orthorhombic Ba3In2Sn2 in Immm was studied in the RPA on formation and cohesion (on PBEsol's orbitals), where its cohesive energy E_coh from ACFDT-RPA equals 2.98 eV/atom. L10 TiGa in P4/mmm was studied in the RPA on formation and cohesion (on PBEsol's orbitals), where its cohesive energy E_coh from ACFDT-RPA equals 4.02 eV/atom. Ti2GeC MAX phase was studied in the RPA on formation and cohesion (on PBEsol's orbitals), where its cohesive energy E_coh from ACFDT-RPA equals 5.68 eV/atom. tetragonal LiCuAu2 in P4/mmm was studied in the RPA on formation and cohesion (on PBEsol's orbitals), where its cohesive energy E_coh from ACFDT-RPA equals 3.08 eV/atom and its ACFDT-RPA formation energy equals -0.30 eV/atom.